Crystal, Space group, Case, Functional, Result
monoclinic Ca₃Pt₆PdB₂, "C2/m, #12", "Al substitutional on Pt, site fraction 1/18", HISS, density of states within about 0.4 eV of the Fermi energy 0.220 states/eV per atom
orthorhombic ScZr₂In₃, "Cmmm, #65", -, r2SCAN, density of states within about 0.4 eV of the Fermi energy 0.732 states/eV per atom
Sc3AuO, I4/mcm, "neutral O vacancy, 30-atom cell", PBEsol, density of states within about 0.4 eV of the Fermi energy 0.536 states/eV per atom
trigonal Au₂Cu₄Sn₅Bi, "P3m1, #156", "neutral Cu monovacancy (next to 3 Bi, 2 Cu and 3 Sn), 36 atoms per supercell", SOGGA, density of states within about 0.4 eV of the Fermi energy 0.367 states/eV per atom
trigonal vanadium disilicide, "P3₂12, #153", "Co substitutional on Si, site fraction 1/18", BEEF-vdW, density of states within about 0.4 eV of the Fermi energy 0.582 states/eV per atom
Hf5C4N, C2/m, "Ti substituting for Hf (site 1 of 3), 1 in 15", HSE06, density of states within about 0.4 eV of the Fermi energy 0.122 states/eV per atom
Ta5Al3, Cmmm, -, HSE12, density of states within about 0.4 eV of the Fermi energy 0.373 states/eV per atom
trigonal RaIrPtO₆, "P312, #149", -, mBEEF, density of states within about 0.4 eV of the Fermi energy 0.329 states/eV per atom; spin polarisation in the vicinity of the Fermi level -13.98 %; largest on-site spin moment 1.264 μB